Simulation summary

HSE06 on r²SCAN geometries run on In1 P1 [F-43m], O_P at the In core of the 90° Shockley partial dislocation, Burgers vector 1/6⟨112⟩, line along ⟨110⟩, glide plane (111), core structure: glide set, with the double-period reconstruction, one defect per 16.7 Å of line (remark: the same calculation in r2SCAN missed its lab check in Si; includes the potential of a charged line, which depends on the cell) finished: dislocation binding energy of the defect with charge +1, positive if attractive = 1.02 eV
PBEsol ΔSCF on HSE06 geometries run on HfO2/SiO2 on Si0.75Ge0.25(001) strained to Si, O atom (bonded to 1 Si at 1.57 Å and 1 Hf at 2.10 Å with an angle of 139°; 2.6 Å from the defect's centre; 1.8 Å into the amorphous SiO2 from the SiO2/HfO2 interface nearest the channel's lower face) at interstitial H (charge -1; 2.0 Å into the amorphous SiO2 from the Si0.75Ge0.25/SiO2 interface at the channel's lower face) in a stack (remark: atoms' shifts narrowly missed their lab check; one small model of the interface; the alloy is an ordered stand-in; atoms move off their sites) finished: O 1s core-level shift relative to the mean binding energy inside the defect-free amorphous SiO2 on the channel's upper face = -1.76 eV, initial-state part of the O 1s shift relative to the mean line inside the amorphous SiO2 on the channel's upper face without the defect = -1.28 eV, ΔEFS(O 1s) relative to the mean line in defect-free amorphous SiO2 on the channel's upper face = -0.48 eV
r²SCAN ΔSCF on HSE06 geometries run on amorphous Al2O3 on an amorphous InGaZn4O7 substrate, O atom (bonded to 1 H at 0.97 Å, 2 Al at 1.90 to 1.92 Å and 1 Zn at 2.22 Å; bonded to the added H; 0.4 Å into the amorphous Al2O3 from the interface) at N on O's site with added H (charge +5; spin moment 1 μB; 1.1 Å into the amorphous InGaZn4O7 from the interface) in a stack (remark: atoms' shifts narrowly missed their lab check; one small model of the interface; the mean of any spin-split line; includes a wider rearrangement of the stack; atoms move off their sites) finished: EB(O 1s, with defect) − EB(O 1s, same atom without defect) = 2.71 eV
r²SCAN on HSE06 geometries run on B1 N1 [F-43m], iron on the boron site, charge -1, spin 2, about D2d symmetry, nucleus: N with 4 B at 1.54 to 1.57 Å, 3.99 Å from the atom with the most spin, mean of 8 alike (remark: in a test radical the isotropic part was over 25% off the all-electron value) finished: isotropic part of the nitrogen-14 hyperfine tensor = 1.04 MHz, axial part b of the ¹⁴N hyperfine interaction (A∥ = a_iso + 2b) = 0.18 MHz
LAK on r²SCAN geometries run on substitutionally Mo-doped MgZnO2 (Pmc21), Mo_Zn on 3.12% of the Zn sites, 6.6×10²⁰ cm⁻³, ordered alloy, periodic array of neutral dopants, at the undoped r2SCAN lattice, site symmetry 1, no spin-orbit coupling (remark: not checked against measurements; another form is close in energy, and other methods may prefer it) finished: shift of the valence band maximum on doping, referenced to the host atomic cores = -0.011 eV, retained spectral weight at the valence band maximum (VBM) = 90 %, atom-projected weight of Mo at the valence band edge EV = 0.0 %, valence band edge spin splitting (minority minus majority) = 0.002 eV, CBM shift upon doping, with host-core alignment = 0.024 eV, conduction-band-edge spectral weight after doping = 78 %
rev-vdW-DF2 run on Ge(100)-(2×1), with one H on each dimer atom, band of the C-H stretch of CH3 bonded to N (the higher in wavenumber of 2 such; one mode per cell) at the reacting site after the step Ge-H* + Hf(NEtMe)4 → Ge-NEtMe* + HfH(NEtMe)3, 1.3 nm² cell (remark: the product may have lower forms) finished: harmonic vibrational wavenumber ν̃ = 2948 1/cm
DFT-HSE06 run on a regular Si atom (as a self-trapping site) near the interface of amorphous HfO2 on amorphous SiO2, 2.9 Å into the amorphous SiO2 from interface 1, at a site bonded to 4 O (remark: one site in one model; this method missed its lab check) finished: Fermi contact coupling of 29Si at the atom carrying the most spin, charge state -1 = -1509.8 MHz
DFT-r2SCAN run on interstitial O in amorphous InGaZnO4 (cooled at 3 K/ps), charge -2, as an oxide ion, with O bonded to Ga at 1.87 Å, Zn at 2.00 Å, In at 2.14 Å (remark: a learned potential made the glass) finished: wavenumber of the highest harmonic normal mode of the defect in a frozen host = 577 1/cm, Bader charge q_Bader of that O = -1.31 e
DFT-r2SCAN run on amorphous mixed oxide of indium, gallium and zinc in the atomic proportions 1:2:1, Zn atom (bonded to 4 O; 2.59 Å from the defect) at interstitial H (charge -1; as a hydroxyl; nearest metals Ga at 2.4 Å, Zn at 2.6 Å, In at 3.0 Å, Ga at 3.1 Å and Ga at 3.5 Å) (remark: not checked against measurements; a learned potential made the glass; it may ionize in a larger cell; metals trap two of the electrons, and in HSE06 such forms are almost never as stable as charge +1; without the cell's charged background, about 0.2 eV higher per unit of positive charge; with the core hole its sign may differ) finished: initial-state contribution to the Zn 1s binding energy shift from the average over Zn atoms in the defect-free film = -0.07 eV, Zn 1s BE shift (initial state only, same atom, defective minus pristine) = 0.16 eV
DFT-r2SCAN run on wurtzite GaN [P63mc], sulfur on the nitrogen site paired with zinc on the gallium site, net charge 0 e (remark: such values missed their lab check) finished: N 1s XPS binding energy shift from the pristine host (initial-state approximation, one atom 2.4 Å away from the defect center) = -0.46 eV, initial-state N 1s core-level binding-energy shift relative to the perfect crystal, averaged over 2 atoms 2.5 Å from the defect center = -0.44 eV
HSE06 on r²SCAN geometries run on amorphous mixed oxide of indium, gallium and zinc in the atomic proportions 2:1:2, O atom (bonded to 4 Zn; 3.72 Å from the defect) at an O vacancy (charge +2; the missing O was bonded to 1 In and 3 Zn; nearest metals Zn at 1.9 Å, Zn at 2.4 Å, Zn at 2.4 Å, In at 2.6 Å and Zn at 3.1 Å) (remark: such values missed their lab check; a learned potential made the glass) finished: ¹⁷O quadrupolar coupling constant C_Q = -1.85 MHz
DFT-r2SCAN run on Al1 Sb1 [F-43m], under uniaxial tension along [110], all other stress components relaxed finished: relative change in volume ΔV/V0 under 15% tensile strain = 6.1 %, relative change in volume ΔV/V0 under 17.5% tensile strain = 6.7 %, relative change in volume ΔV/V0 under 20% tensile strain = 7.2 %, relative change in volume ΔV/V0 under 22.5% tensile strain = 6.9 %, relative change in volume ΔV/V0 under 25% tensile strain = 5.9 %, relative change in volume ΔV/V0 under 27.5% tensile strain = 4.3 %
RPBE run on C2H6 adsorption on the pristine TiN(111) slab with Ti termination, coverage 1.08 per nm², reacted: split into C2H2 (on Ti) and 4 × H (on Ti), 4 C-H bonds opened (remark: the same calculation in r2SCAN+rVV10 missed its lab check; the slab's magnetism is unchecked; other products may be lower) finished: reactive chemisorption energy, gas-phase reference (negative = exothermic) = -3.91 eV
DFT-r2SCAN run on zirconium-doped Zn2SnO4 (P4122) with Zr substituting on 3.12% of Zn sites (7.7×10²⁰ cm⁻³), periodic array of neutral dopants, site beside 6 O, at the undoped r2SCAN lattice, a competing form, moved to the site beside 4 O, site symmetry 2 (remark: not checked against measurements) finished: energy relative to the favored configuration with site symmetry 2 = 0.26 eV, average first-shell distance around zirconium = 1.977 Å, length of the shortest bond to zirconium = 1.963 Å, largest distance from Zr to a nearest neighbor = 1.990 Å, Zr off-centering distance = 0.00 Å
r²SCAN with semicore states run on amorphous In-Ga-Zn oxide (In:Ga:Zn = 1:1:4), Ga atom (bonded to 4 O at 1.81 to 1.89 Å) (the lower in coupling of 2 such), defect-free, quenched sample 5 (remark: such values missed their lab check; a learned potential made the glass) finished: ⁷¹Ga C_Q = -14.0 MHz
r²SCAN+rVV10 run on metal-ferroelectric-metal stack of (001)-oriented P4mm PbTiO3 and Fe(001) electrodes at zero bias, 17 cation planes with TiO2 terminal layers, bcc Fe electrodes taking the film's in-plane lattice constant, abrupt single-domain, planes numbered in the polarization direction (remark: not checked against measurements) finished: Fermi-level density of states of cation layer 13 = 0.35 per eV per cation, Fermi-level density of states of cation layer 14 = 0.0032 per eV per cation, Fermi-level density of states of cation layer 15 = 0.28 per eV per cation, Fermi-level density of states of cation layer 16 = 0.015 per eV per cation, Fermi-level density of states of cation layer 17 = 0.20 per eV per cation
HISS run on an N vacancy near the interface of SiO2 on Si3N4 (model 2), 0.4 Å into the amorphous SiO2 from interface 2, at a site bonded to 3 Si (remark: one site in one model; includes a wider rearrangement of the stack; the defect moves or rebonds away from this site; the same calculation in HSE06 missed its lab check) finished: +1/-1 trap level above the valence band edge of amorphous Si3N4 = 2.97 eV
LAK on r²SCAN geometries run on amorphous oxide of Ga and Zn in the atomic ratio 1:1, O atom (bonded to 2 Ga and 1 Zn at 1.85 to 2.03 Å), no defects, quench #4 (remark: such values missed their lab check; a learned potential made the glass) finished: ¹⁷O quadrupolar coupling constant C_Q = 3.16 MHz
r²SCAN+rVV10 run on Pca2₁ Hf0.25Zr0.75O2 with 12.5% Gd on cation sites, compensated by vacancies on 3.12% of O sites, σ = 0, Zr21Hf7Gd4O62 SQS (one configuration), homogeneous P reversal through P4_2/nmc (remark: not checked against measurements; the polar phase is strongly distorted; a more distorted form of the stress-free polar phase is lower; the tetragonal structure is distorted; the reversed state isn't stable) finished: Eb to reach the tetragonal phase = 5.0 meV per formula unit
DFT-PBEsol run on Mg diffusion along the Σ19 (331)[1-10] symmetric tilt grain boundary in fcc Al (remark: the same calculation in r2SCAN missed its lab check) finished: ΔE_sub of Mg relative to the most stable Mg state there = 0.00 eV, relative energy of the substitutional Mg–vacancy pair on Al sites, referenced to the most stable Mg state there = 0.17 eV, ΔE of the Mg interstitial or interstitialcy vs. the most stable Mg configuration there = 0.29 eV
DFT-r2SCAN run on layered hexagonal (held flat) GaN with Ca on 8.33% of the cation sites and Zr on 8.33% of the cation sites, clamped to the wurtzite phase's (0001) plane at +2% biaxial strain, one quasi-random Ga40Ca4Zr4N48 cell (remark: not checked against measurements) finished: a = 3.339 Å, unit-cell dimension along the c axis = 4.868 Å
DFT-HSE06 run on ordered Hf0.5Zr0.5O2 [Pc], tungsten on the hafnium site, polar orthorhombic phase, Hf and Zr in alternate (001) planes, charge +1, spin 1/2, about C1 symmetry, nucleus: Zr with 7 O at 2.02 to 2.27 Å, 3.42 Å from the atom with the most spin (remark: hardly checked against measurements for such a metal; the isotropic part lacks core polarization) finished: ⁹¹Zr dipolar hyperfine term T (A∥ = a_iso + 2T) = -0.76 MHz
TASK on r²SCAN geometries run on Zn-substituted AlSb (F-43m, Al-site dopant fraction 6.25%, dopant concentration 1.1×10²¹ cm⁻³), without spin-orbit coupling, r2SCAN+rVV10 cell size and shape kept as before doping, periodically spaced neutral dopants (remark: not checked against measurements) finished: hole Fermi energy Ev − EF of the undoped host at equal hole density in the rigid-band approximation = 0.283 eV, g(EF) of the undoped host in the rigid-band model at equal hole concentration = 5.9e+21 per eV per cm³
ωB97M-V//ωB97X-D3(BJ) run on homogeneous gas-phase protolytic reaction between Ta(CH3)2(NH2)Cl2 and NH3 producing Ta(CH3)(NH2)2Cl2 and CH4 (remark: this method missed its lab check on transition metals' reaction enthalpies) finished: H(products) − H(reactants) at 298 K = -106.5 kJ mol⁻¹, molar Gibbs energy change on reaction at 100 °C and a pressure of 1 bar = -101.7 kJ mol⁻¹, molar Gibbs energy change on reaction at 200 °C and a pressure of 1 bar = -100.8 kJ mol⁻¹, molar Gibbs energy change on reaction at 300 °C and a pressure of 1 bar = -100.0 kJ mol⁻¹, molar Gibbs energy change on reaction at 400 °C and a pressure of 1 bar = -99.2 kJ mol⁻¹